Mo2Tc (space group I4/mmm, no. 139), (116) surface by r²SCAN+rVV10 => work function 4.27 eV
TiTa3N4 (space group P-6m2, no. 187), (11-20) surface by PBEsol => work function 4.62 eV
La3Al2O7 (space group I4/mmm), (103) surface by r²SCAN+rVV10 => work function 2.07 eV
Co2Al9 (space group P2_1/c, no. 14), (10-2) surface, spin-paired calculation by r2SCAN => work function 4.12 eV
Y6N5 (space group C2/m), (021) surface by r2SCAN => work function 2.88 eV
β1-PdZn, (211) surface by r2SCAN => work function 4.39 eV
ScTiRu2 (space group P4/mmm), (112) surface by PBEsol => work function 3.78 eV
Zr8Re (space group R-3, no. 148), (10-10) surface by r2SCAN => work function 4.06 eV
Tc3Ge (space group P63/mmc), (21-30) surface by r2SCAN => work function 4.37 eV
CoGaAl (space group Pnma, no. 62), (111) surface, spin-paired calculation by r2SCAN => work function 4.38 eV
ZnSc8Hf6N15 (space group C2/m, no. 12), (133) surface by r2SCAN => work function 2.06 eV
YW2O6 (space group Pmc2_1, no. 26), (210) surface by r2SCAN => work function 3.40 eV
Hf2Ge3 (space group Pmmn), (011) surface by r²SCAN+rVV10 => work function 4.37 eV
Mn2Al8C5 (space group R-3m, no. 166), (10-11) surface by r2SCAN => work function 3.92 eV
Zn7Ga24O4N26 (space group Imm2, no. 44), (010) surface by r2SCAN => work function 4.83 eV
MnCoAs (space group F-43m, no. 216), (110) surface by r2SCAN => work function 4.45 eV
Os4AlSi3 (space group P4/mmm, no. 123), (001) surface by r2SCAN => work function 4.61 eV
Gd2RhIrB4 (space group P2_1/m, no. 11), (10-1) surface by r²SCAN+rVV10 => work function 2.79 eV
Hf3Te4 (space group P63/m), (11-20) surface by r²SCAN+rVV10 => work function 4.04 eV
CrVN2 (space group P-3m1, no. 164), (10-10) surface by r2SCAN => work function 4.45 eV
YZr2N3 (space group P-3m1), (01-16) surface by PBEsol => work function 2.25 eV
FeB-type zirconium monosilicide, (110) surface by r2SCAN => work function 3.67 eV
Cu9Zn7Ga2 (space group P-31m, no. 162), (11-20) surface by r2SCAN => work function 4.41 eV
ScRu2Sb (space group Fm-3m, no. 225), (331) surface by PBEsol => work function 3.85 eV